According to mTASK, the (100) surface of SnGeO4 (Pmmm) (7.6 Å film) has an ionization potential of 6.7 eV.